Simulation summary

bare GaAs(001)-c(4×4)α, reaction CBr4(g) → CBr3* + Br* (dissociative adsorption; CBr3 goes to the As atom and Br to the Ga atom) at the two atoms of one dimer (bare Ga and bare As), at the center dimer of a dimer block, 1.28 nm² supercell | HSE06-D3(BJ)//r2SCAN+rVV10 (remark: not checked against measurements) | E_ads before reaction (negative = bound): -0.99 eV | reaction energy relative to the separated reactants: -2.41 eV
bare α-quartz SiO2(0001), closed by siloxane bridges, reaction H2O → OH* + H* (dissociative adsorption), 1.44 nm² cell | RPBE//r2SCAN+rVV10 (remark: not checked against measurements) | adsorption energy E_ads of the reactant (negative = exothermic): 0.02 eV | reaction energy (from the separated reactants to the product, at the best site found): 2.05 eV
otherwise H-covered 4H-SiC(0001) with bilayer steps, reaction N2(g) → N2* (addition to dangling bonds; one N atom bonds to each site) at an atom of a step's edge and the lower terrace's nearest (bare C and bare Si), 2.62 nm² cell | RPBE//r2SCAN+rVV10 (remark: not checked against measurements; one of the step's bonds has already formed) | E_ads before reaction (negative = bound): -0.04 eV
α-AlF3(01-12) at its sixfold site, ligand transfer F* + Al(CH3)3 → CH3* + AlF(CH3)2, which hands CH3 to a top Al atom (originally bonded to 6 F), 1.92 nm² cell | RPBE//r2SCAN+rVV10 (remark: not checked against measurements) | E_ads before reaction (negative = bound): -0.61 eV | reaction energy from the separated reactants to the separated products: 0.00 eV | reaction energy with products still adsorbed, relative to the separated reactants: -0.85 eV | desorption energy of the volatile product: 0.85 eV
clean Ge(001)-2×1, strained by −3.0% in its plane, reaction SiH4(g) → SiH3* + H* (dissociative adsorption) at the two atoms of one dimer (bare Ge and bare Ge), 2.41 nm² cell | rev-vdW-DF2//r2SCAN+rVV10 (remark: not checked against measurements) | E_ads before reaction (negative = bound): -0.26 eV | reaction energy relative to the separated reactants: -1.13 eV
fluorinated monoclinic HfO2(001), with 7.6 bridging F per nm², etch step HBr(g) → Br (on 1 Hf) + H (on 1 O) (HBr splitting its H-Br bond, starting over Hf and O), A = 1.06 nm² per surface cell | RPBE//r2SCAN+rVV10 (remark: not checked against measurements; the surface is metastable, as it has a lower form) | E_ads before reaction (negative = bound): 0.03 eV | reaction energy from the separated reactants to the product: -0.57 eV
bare silicon (001) wafer surface, 2×1 reconstructed, reaction SiH2I2(g) → SiH2I* + I* (dissociative adsorption; the two halves go to neighbouring atoms of two dimers in one row) at whichever two nearby dimer atoms give the lowest path (bare Si and bare Si), lateral cell area of 2.36 nm² | HSE06-D3(BJ)//r2SCAN+rVV10 (remark: not checked against measurements) | E_ads before reaction (negative = bound): -1.08 eV | reaction energy ΔE, separated reactants → product, at the most favorable site found: -3.30 eV
θ-TaN(0001), with a full layer of NH in the places of the next N, reaction N-H* + HfCl4 → N-HfCl3* + HCl (first ligand exchange), lateral cell area of 0.89 nm² | RPBE//r2SCAN+rVV10 (remark: not checked against measurements; its electronic state is in doubt) | E_ads before reaction (negative = bound): 0.61 eV | reaction energy from separated reactants to separated products: 0.32 eV | energy change from separated reactants to products still adsorbed on the surface: 0.26 eV | desorption energy of the gas-phase product: 0.05 eV
H-terminated Si₀.₅Ge₀.₅(100)-(2×1) with one H per dimer atom, reaction Si-H* + ZrCl4 → Si-ZrCl3* + HCl (ligand exchange on a hydrogen-ended surface), lateral cell area of 1.22 nm² | RPBE//r2SCAN+rVV10 (remark: not checked against measurements; one random arrangement of the alloy) | E_ads before reaction (negative = bound): 0.48 eV | reaction energy from separated reactants to separated products: 1.78 eV | energy change from separated reactants to products still adsorbed on the surface: 1.92 eV | desorption energy of the gas-phase product: -0.14 eV
monolayer MoS2, with one top S in 16 missing, etch step HBr(g) → Br (on 1 Mo) + H (on 2 Mo) (HBr splitting its H-Br bond, starting over Mo and S), 1.40 nm² cell | RPBE//r2SCAN+rVV10 (remark: not checked against measurements) | E_ads before reaction (negative = bound): 0.13 eV | reaction energy from the separated reactants to the product: 0.65 eV
MgCl₂ (101̄4), ligand transfer Cl* + Hhfac → hfac* + HCl, which hands hfac to a top Mg atom (originally bonded to 5 Cl), A = 1.56 nm² per surface cell | r2SCAN+rVV10 (remark: not checked against measurements) | E_ads before reaction (negative = bound): -0.88 eV | reaction energy from the separated reactants to the separated products: 0.01 eV | reaction energy with products still adsorbed, relative to the separated reactants: -0.23 eV | desorption energy of the volatile product: 0.24 eV
AlN(101̄0) surface terminated by one NH₂ per top-layer Al and one H per top-layer N, reaction N-H* + SiH3(NiPr2) → N-SiH3* + HNiPr2 (first ligand exchange), lateral cell area of 0.93 nm² | r2SCAN+rVV10 (remark: not checked against measurements) | E_ads before reaction (negative = bound): -0.55 eV | reaction energy from separated reactants to separated products: -0.22 eV | reaction energy ΔE, separated reactants → separated products, at the most favorable site found: -0.38 eV | energy change from separated reactants to products still adsorbed on the surface: -0.53 eV | desorption energy of the gas-phase product: 0.31 eV
β-Si₃N₄(0001) with mixed NH₂ (6.0 per nm²) and NH (6.0 per nm²) termination, reaction N-Hf(NH2)(NEtMe)2* + NH3 → N-Hf(NH2)2(NEtMe)* + HNEtMe (co-reactant's ligand exchange; following N-H* + Hf(NEtMe)4 → N-Hf(NEtMe)3* + HNEtMe and then N-Hf(NEtMe)3* + NH3 → N-Hf(NH2)(NEtMe)2* + HNEtMe; the grafted Hf is bonded to one NH and one NH2 of the surface), lateral cell area of 1.50 nm² | RPBE//r2SCAN+rVV10 (remark: not checked against measurements) | E_ads before reaction (negative = bound): -0.06 eV | reaction energy from separated reactants to separated products: -0.51 eV | reaction energy ΔE, separated reactants → separated products, at the most favorable site found: -0.24 eV | energy change from separated reactants to products still adsorbed on the surface: 0.09 eV | desorption energy of the gas-phase product: -0.60 eV
(001)-oriented tetragonal SrTiO₃ with a clean TiO₂-terminated surface, etch step *TiF + HF(g) → *TiF-F + H (on 1 O) (HF splitting its H-F bond; once the site has reacted with 1 HF), A = 1.21 nm² per surface cell | rev-vdW-DF2//r2SCAN+rVV10 (remark: not checked against measurements) | E_ads before reaction (negative = bound): -0.88 eV
hydroxylated h-La₂O₃(0001) with 10.0 OH/nm², reaction O-H* + MoO2Cl2 → O-MoO2Cl* + HCl (first ligand exchange), lateral cell area of 1.20 nm² | ωB97M-V//r2SCAN+rVV10 (remark: not checked against measurements; a more strongly bound state lies off this path; other bonds change too) | E_ads before reaction (negative = bound): -2.80 eV
clean Si(001)-2×1, with one Ga atom in the nearest like top site that isn't bonded to the site, reaction AsH3(g) → AsH2* + H* (dissociative adsorption) at the two atoms of one dimer (bare Si and bare Si), 2.36 nm² cell | HSE06-D3(BJ)//r2SCAN+rVV10 (remark: not checked against measurements) | E_ads before reaction (negative = bound): -1.08 eV | reaction energy relative to the separated reactants: -2.60 eV
OH-terminated amorphous InGaZnO₄ (6.9 OH/nm²), reaction O-Sn(OMe)3* + H2O → O-Sn(OH)(OMe)2* + MeOH (co-reactant's ligand exchange; following O-H* + Sn(OMe)4 → O-Sn(OMe)3* + MeOH; the grafted Sn is bonded to one O and one OH of the surface), lateral cell area of 1.16 nm² | rev-vdW-DF2//r2SCAN+rVV10 (remark: not checked against measurements; one patch of a glass that a learned potential made) | E_ads before reaction (negative = bound): -0.99 eV | reaction energy from separated reactants to separated products: 0.20 eV | reaction energy ΔE, separated reactants → separated products, at the most favorable site found: -0.01 eV | energy change from separated reactants to products still adsorbed on the surface: -0.60 eV | desorption energy of the gas-phase product: 0.80 eV
a-Ta₂O₅ surface with OH coverage of 4.7 nm⁻², etch step *Ta + *OH + HF(g) → *Ta-F + H2O(g) (HF turning OH into H2O), at a site with one Ta that starts bonded to O at 1.88, O at 1.93, O at 1.98, O at 2.01, O at 2.02 and O at 2.14 Å, 1.27 nm² cell | HSE06-D3(BJ)//r2SCAN+rVV10 (remark: not checked against measurements; one patch of a glass that a learned potential made; the surface is metastable, as it has a lower form) | adsorption energy E_ads before reaction (negative = exothermic): -0.84 eV | reaction energy from separated reactants to separated products: 0.49 eV | reaction energy ΔE at the most favourable site found (isolated reactants to isolated products): -0.53 eV | relative energy of the adsorbed product state (separated reactants = 0): -0.69 eV
clean GaN(0001̄) 2x2, Ga adatom model, reaction Ga(CH3)3(g) → Ga(CH3)2* + CH3* (dissociative adsorption; Ga(CH3)2 goes to the N rest atom and CH3 to the Ga adatom) at an adatom and the nearest rest atom (bare Ga and bare N), lateral cell area of 1.05 nm² | RPBE//r2SCAN+rVV10 (remark: not checked against measurements) | E_ads before reaction (negative = bound): -0.57 eV | reaction energy relative to the separated reactants: -2.13 eV